Compound & Space group & Method & Incompressibility [GPa] \\
\hline
Tb₃O₄F & No. 166 & r2SCAN meta-GGA & 151 \\